Calculated properties

cubic rocksalt (B1) GaN with lithium and titanium substituting 8.33% and 16.7% of the cations, respectively, stress-free, one quasi-random Ga36Ti8Li4N48 cell / r²SCAN+rVV10 / mean Bader net atomic charge on gallium 1.75 e / mean Bader net atomic charge on lithium 0.89 e / mean Bader net atomic charge on titanium 2.09 e / mean Bader net atomic charge on nitrogen -1.73 e
GaN, layered hexagonal, buckling suppressed by constraint, cation-site dopants Mg (16.7%) and Ti (16.7%), clamped to the wurtzite phase's (0001) plane at 0% biaxial strain, one quasi-random Ga32Mg8Ti8N48 cell / r²SCAN+rVV10 / mean Bader net atomic charge on gallium 1.69 e / mean Bader net atomic charge on magnesium 1.70 e / mean Bader net atomic charge on titanium 2.04 e / mean Bader net atomic charge on nitrogen -1.75 e
GaN, layered hexagonal, buckling suppressed by constraint, cation-site dopants Be (25%) and Zr (25%), stress-free, one quasi-random Ga24Be12Zr12N48 cell / r²SCAN+rVV10 / mean Bader net atomic charge on gallium 1.66 e / mean Bader net atomic charge on beryllium 1.73 e / mean Bader net atomic charge on zirconium 2.31 e / mean Bader net atomic charge on nitrogen -1.84 e
planar-constrained hexagonal h-GaN with 8.33% of the cations replaced by In, clamped to the wurtzite phase's (0001) plane at +1% biaxial strain, one quasi-random Ga44In4N48 cell / r²SCAN+rVV10 / mean Bader net atomic charge on gallium 1.70 e / mean Bader net atomic charge on indium 1.66 e / mean Bader net atomic charge on nitrogen -1.70 e
wurtzite GaN co-doped with Zn (25% of cation sites) and Sn (25% of cation sites), stress-free, one quasi-random Ga24Zn12Sn12N48 cell / r²SCAN+rVV10 / mean Bader net atomic charge on gallium 1.66 e / mean Bader net atomic charge on zinc 1.12 e / mean Bader net atomic charge on tin 2.02 e / mean Bader net atomic charge on nitrogen -1.61 e
GaN, layered hexagonal, buckling suppressed by constraint, cation-site dopants Ca (8.33%) and Zr (8.33%), clamped to the wurtzite phase's (0001) plane at -2% biaxial strain, one quasi-random Ga40Ca4Zr4N48 cell / r²SCAN+rVV10 / mean Bader net atomic charge on gallium 1.65 e / mean Bader net atomic charge on calcium 1.42 e / mean Bader net atomic charge on zirconium 2.33 e / mean Bader net atomic charge on nitrogen -1.69 e